Calculated properties

An F atom (bonded to C) of intact adsorbed CF3 on bare (110)-oriented molybdenum surface (adsorbed at an areal density of 0.89/nm²) was studied in r2SCAN+rVV10, where its length of the F–C bond equals 1.33 Å and its height h above the top non-H atom of the adsorbate-free slab equals 3.1 Å.
Within optB88-vdW//rev-vdW-DF2, the reaction W((CH3)3CN)2(N(CH3)2)2* → W((CH3)3CN)(N(CH3)2)2* + (CH3)3CN* on W(110) (remark: the same calculation in rev-vdW-DF2 missed its lab check) is found to have an energy barrier for the surface reaction from the adsorbed initial state of 0.50 eV and an E_TS − E(gas-phase reactant) of -4.12 eV.
Within HSE06 hybrid DFT, V_N–C_Si in β-Si3N4 (N sublattice position coordinated by 3 Si atoms, mean separation 1.74 Å, total spin magnetization 1 μB (charge state -2), 0 μB (charge state -3), metastable state of the -2 defect) (remark: it has rearranged away from the named sites; the same atoms are lower as another defect; such energies were too low in their lab check) is found to have an E_em for electron capture at q = -2 (vertical, if radiative) of 1.02 eV, an E_abs for electron photoemission to the conduction band from q = -3 (vertical) of 3.30 eV, a vertical emission energy for recombination of a valence band hole with the defect in charge state -3 of 2.47 eV and a vertical optical transition energy for hole ionization at q = -2 of 4.75 eV.
Within r2SCAN+rVV10//rev-vdW-DF2, the reaction Rh(hfac)(CO)2* → Rh(hfac)(CO)* + CO* on Rh(111) precovered with 0.6 hfac per nm² (1.57 nm² cell, hfac: hexafluoroacetylacetonate) (remark: the same calculation in rev-vdW-DF2 missed its lab check on clean surfaces' barriers; the slab's lower magnetic state isn't used) is found to have an energy barrier for the surface reaction from the adsorbed initial state of 0.54 eV, an E_TS − E(gas-phase reactant) of -3.59 eV and a transition-state energy relative to that on the clean surface, both referenced to the gas phase of 0.22 eV.
Within PBE0-D3(BJ) on r2SCAN+rVV10 geometries, the reaction Si-H + HCl → Si-Cl + H2 of one molecule with one Si-H bond in a-Si:H with 10 at.% H (H12Si108 model) (bond length 1.5 Å (site chosen for a low product energy), attacked Si bonded to 1 H and 3 Si, leaving H bonded to 1 Si) (remark: barely checked against measurements; a learned potential made the glass; probably about 0.2 eV too low, to judge by coupled cluster on molecules) is found to have an activation barrier ΔE‡ referenced to the molecule's most stable precursor state at the bond of 0.94 eV.
The point defect Cl_i in Al2Au (Fm-3m) (displacing one Au atom from its lattice site) was studied in RPBE (remark: not checked against measurements), where its E_f − E_f,min for Cl sites, Au-rich limit bounded by zero native defect formation energy equals 1.01 eV, its E_f − E_f,min for Cl sites, Al-rich limit bounded by zero native defect formation energy equals 1.23 eV and its formation energy relative to the most stable Cl site, at the midpoint of the chemical potential range equals 0.63 eV.
Within r2SCAN ΔSCF on r2SCAN+rVV10 geometries, an N atom (in C6H18N3Ta; bonded to 2 C and Ta; one of 3 alike) of the adsorbed product of the step O-H* + O-Ta(NMe2)4* → (O)2Ta(NMe2)3* + HNMe2 (earlier: Ta(NMe2)5 binds at O-H and loses NMe2 as HNMe2) on a-Ta2O5 with OH coverage of 4.7 nm⁻² (adsorbed at an areal density of 0.79/nm²) (remark: not checked against measurements; one small patch, and a learned potential made the glass; the surface is metastable, as it has a lower form; the product may have lower forms) is found to have a core-level N 1s binding-energy shift relative to N bonded to 2 C and Ta in gaseous Ta(NMe2)5, a mean over 5 such atoms of 0.75 eV, an initial state contribution to the N 1s XPS shift relative to N bonded to 2 C and Ta in Ta(NMe2)5 vapour, mean of 5 such atoms of 1.56 eV and a final-state component of the N 1s XPS shift relative to N with 2 C and Ta neighbors in gaseous pentakis(dimethylamido)tantalum, a mean over 5 such atoms of -0.81 eV.
cobalt atom replacing molybdenum next to a missing selenium atom in a free-standing 2H-MoSe2 monolayer was studied in HSE06 hybrid DFT (remark: a hybrid suits the metal reservoir poorly; not checked against measurements), where its formation energy when neutral (from hcp Co, bcc Mo and solid Se) equals 4.91 eV.
Within rev-vdW-DF2, the band of the Hf-Cl stretch of Cl bonded to Hf (one mode per cell) at the reacting site after the step HfCl4 → HfCl3* + Cl* on Ru(0001) surface with a (2×2) overlayer of O in hcp hollows at 0.25 ML coverage (lateral cell size 1.0 nm²) (remark: not checked against measurements; the product may have lower forms) is found to have an IR intensity per cell with the field normal to the surface of 38 km/mol.
the prereaction complex for gas-phase formation of W(NH2)2Cl4 and HCl from W(NH2)Cl5 and NH3 by protonolysis (in the singlet electronic state) was studied in ωB97X-D3(BJ), where its distance between the H and Cl atoms that become bonded in the reaction equals 2.26 Å and its Mayer bond order for the hydrogen–chlorine bond established in the course of the reaction equals 0.06.
w-GaN:Lu with Lu at 33.3% of cation sites ((0001) epitaxial film, biaxial strain of +1%, alloy modelled by one Ga32Lu16N48 SQS, spatially uniform P reversal passing through hexagonal BN-like layers) was studied in DFT-LDA (remark: not checked against measurements), where its ferroelectric switching barrier equals 286.3 meV per formula unit, its energy of the switched state relative to the initial state, with the dopant sites unchanged equals 1.4 meV per formula unit and its switched charge density along c divided by two (P_s) equals 108.2 μC cm⁻².
the reaction 7/3 AlH3(N(CH3)3)(g) + 1/4 [CuCl]4(g) → CuAl2(s) + 1/3 AlCl3(g) + 7/3 N(CH3)3(g) + 7/2 H2(g) was studied in CCSD(T) with measured sublimation enthalpies and rev-vdW-DF2's formation energy of the solid, where its enthalpy change of the reaction at 298 K equals -1.06 eV.
The reaction Si-O + HCl → Si-Cl + H-O of one molecule with one Si-O bond in non-crystalline La2Si2O7 (before adsorption, representative 1.69 Å Si–O bond, attacked Si with 4 O neighbours, leaving O with 2 Si + 1 La neighbours at 90°, 135° to the bond) was studied in r2SCAN+rVV10 (remark: a learned potential made the glass), where its q_Bader(attacked Si) equals 3.20 e and its net atomic charge of the leaving O from Bader analysis equals -1.65 e.
Randomly placed Ti atoms on Al sites in RuAl (Pm-3m) (2.8 per 100 lattice sites, or 6% of the Al sites) was studied in r2SCAN on PBEsol geometries, where its electronic density of states at the Fermi energy, N(E_F) equals 0.75 states/(eV atom).
a wurtzite AlN(0001) thin-film capacitor with its top and bottom Pd(001) electrodes shorted together (8 cation layers thick, fcc Pd strained to match the film, abrupt interfaces, single domain) was studied in LDA on r2SCAN+rVV10 geometries (remark: the same calculation in HSE06 missed its lab check), where its electron barrier height for polarization directed away from the interface equals 3.21 eV, its conduction-band offset from the electrode Fermi level (P toward the interface) equals 2.75 eV, its hole barrier height for polarization directed away from the interface equals 1.09 eV and its Schottky barrier for holes Φ_Bp (P toward the contact) equals 1.55 eV.
the oxidation of the Si-Si bond in the SiH3-SiH3 cluster (a model for silicon) by the HO2⁻ anion in aqueous medium (oxidation via a stepwise pathway, no additional explicit solvent water, etchant at 1 M) was studied in LC-ωPBE-D3(BJ)/SMD//B3LYP-D4 (remark: this method missed its lab check; the change with temperature is unreliable; with so few waters the barrier may be far off), where its base-10 logarithm of the per-bond Eyring rate in s⁻¹ at 80 °C and an etchant concentration of 1 mol L⁻¹ equals 6.2.